hydroxylated (101) surface of α-cristobalite SiO2, 4.9 OH nm⁻², all single silanols, reaction O-Zr(C5H5)(NMe2)2* + H → O-Zr(C5H5)(NMe2)* + HNMe2 (ligand's removal by a hydrogen atom; following O-H* + ZrCp(NMe2)3 → O-Zr(C5H5)(NMe2)2* + HNMe2; the grafted Zr is bonded to one O of the surface), slab model with a 1.63 nm² lateral cell by ωB97M-V//r2SCAN+rVV10 (remark: not checked against measurements; other bonds change too) → reaction energy ΔE, separated reactants → separated products -0.91 eV, pre-desorption reaction energy, from separated reactants to adsorbed products -2.16 eV, energy of desorption of the gaseous product 1.25 eV
reaction MoCp2* + O* → Mo(Cp)* + cyclo[CH(O)CHCHCHCH]* on Mo(110) by RPBE//rev-vdW-DF2 (remark: this method puts whole depositions too far uphill) → reaction energy for separately adsorbed reactants and products 1.80 eV
CHCHCHC* + O* → CCHCHC* + OH* on Rh(111) by optB88-vdW//rev-vdW-DF2 (remark: not checked against measurements) → reaction energy for separately adsorbed reactants and products 0.05 eV
bond-breaking step that turns adsorbed TiCl2 into adsorbed TiCl plus chlorine adatom on N/Ti-terminated TiN(100) by rev-vdW-DF2 (remark: this method puts whole depositions too far uphill) → reaction energy for separately adsorbed reactants and products 1.50 eV
CH2C* + O* → CHC* + OH* on Ru(0001) by rev-vdW-DF2 (remark: not checked against measurements) → reaction energy for separately adsorbed reactants and products 0.63 eV
ligand dissociation on Al/Co-terminated CoAl(110) (*Al(N(CH3)2)(Cp) → *Al(Cp) + *N(CH3)2) by rev-vdW-DF2 (remark: this method puts whole depositions too far uphill) → reaction energy for separately adsorbed reactants and products 0.34 eV
a-Al2O3 with a surface OH coverage of 7.2 per nm², reaction [C6H6N]* + Mo(PhEt)2 → [C6H6N]Mo(PhEt)* + PhEt (Mo(PhEt)2 = bis(ethylbenzene)molybdenum) at a full inhibitor layer of aniline (bound by aniline + OH* → C6H6N* + H2O; 4.5 per nm²), 1.11 nm² of surface per supercell by rev-vdW-DF2//r2SCAN+rVV10 (remark: not checked against measurements; one patch of a glass that a learned potential made; the slab has a lower form) → reaction energy to the adsorbed products, relative to the separated reactants 1.60 eV, overall reaction energy, separated reactants to separated products 2.10 eV
pristine Pt(111), reaction Hf(OtBu)4 → C16H35HfO4* + H* (by C-H scission; Hf(OtBu)4 = tetrakis(tert-butoxo)hafnium), 1.67 nm² of surface per supercell by r2SCAN+rVV10 (remark: not checked against measurements; its electronic state is in doubt) → reaction energy to the adsorbed products, relative to the separated reactants -2.94 eV
a-HfO2 with a surface OH coverage of 6.7 per nm², reaction MoO2Cl2 → MoO2Cl* + Cl*, 1.19 nm² of surface per supercell by r2SCAN+rVV10 (remark: not checked against measurements; one patch of a glass that a learned potential made; other bonds change too) → reaction energy to the adsorbed products, relative to the separated reactants -1.87 eV
bare tetragonal W2N(001), of the β-Mo2N type, reaction RuO4 → RuO3* + O*, 1.46 nm² cell by r2SCAN+rVV10 (remark: not checked against measurements; a structure isn't fully relaxed; other bonds change too; the product is barely a minimum; the slab has a lower form) → reaction energy to the adsorbed products, relative to the separated reactants -10.42 eV
CH3CNCH(ads) → CH3CNC(ads) + H(ads) on Ni-terminated δ-Ni2Si(100) (axes b < a < c) by r2SCAN+rVV10//rev-vdW-DF2 (remark: not checked against measurements) → reaction energy for separately adsorbed reactants and products -0.01 eV
the reaction cyclo[C(CH3)(O)CHCHCHCH]* → CH3C(O)CHCHCHCH* on Ir(211) by RPBE//rev-vdW-DF2 (remark: not checked against measurements) → reaction energy for separately adsorbed reactants and products 0.02 eV